Calculated properties

MgSi5 [P31m]
functional: GGA-PBEsol
calculated band gap: 0.00 eV

Fe2MoO6 [Cmc21]
functional: HSE06
formation energy: -1.75 eV/atom

ZrSnS3 [Pnma]
functional: r2SCAN+rVV10
formation energy: -1.30 eV/atom

ferric fluoride (FeF3) [I-4]
functional: r2SCANh
calculated band gap: 2.38 eV

AgAuF2 [C2/m]
functional: r2SCAN+rVV10
density: 9.65 g/cm³
cohesive energy: 3.10 eV/atom

Rh2SiSe5 [P-1]
functional: r2SCAN+rVV10
net magnetic moment: 0.00 μB/atom

Li2Ba2Mn6P4OSe2 [I4/mmm]
functional: r²SCAN
largest atomic moment: 3.89 μB
magnetisation: 0.00 T
lead of parallel spins over the best other order: -413 meV per magnetic atom

ZnMnGeO4(121) surface [Pnma]
functional: r2SCAN+U
surface energy: 1.10 J/m2

YCu4In [Cmmm]
functional: r²SCAN
formation energy: -0.24 eV/atom

Nb2Mn [Cmmm]
functional: r²SCAN
density: 8.01 g/cm³
energy above competing phases: 7 meV/atom
cohesive energy: 5.38 eV/atom
states at Fermi level: 0.80 per eV per atom

BiScTe3 [P4/nmm]
functional: r2SCAN+rVV10
volume: 29.8 Å³/atom

CuFeSc2O6 [Pbam]
functional: r2SCAN+U
density: 4.63 g/cm³
energy above competing phases: 67 meV/atom

BiSnF5 [Cc]
functional: r2SCAN+rVV10
net magnetic moment: 0.00 μB/atom

YAgS2 [R-3m]
functional: r²SCAN
net magnetic moment: 0.00 μB/atom

YMgRh2IrZn [P3m1]
functional: r²SCAN
bulk modulus: 145 GPa

HfTi2O5 [P21/c]
functional: HSE06
formation energy: -3.23 eV/atom

CrOsO4 [I41md]
functional: r2SCAN+U
shear modulus: 87 GPa
Young's modulus: 233 GPa

HfGe2N4 [Pnma]
functional: r²SCAN
volume: 12.3 Å³/atom

In4B [C2/m]
functional: r²SCAN
formation energy: 0.06 eV/atom

YZnGaO4 [P21/c]
functional: r²SCAN
formation energy: -2.59 eV/atom

ZrSe2S [P21/m]
functional: r2SCAN+rVV10
net magnetic moment: 0.00 μB/atom

NaMgPS4 [I-4]
functional: r2SCAN+rVV10
calculated band gap: 3.24 eV

Li2PmTl [Fm-3m]
functional: r2SCAN+rVV10
bulk modulus: 46 GPa

MgBe2H6 [C2/c]
functional: r2SCANh
remark: the crystal is unstable
energy to give off H2: 0.24 eV per molecule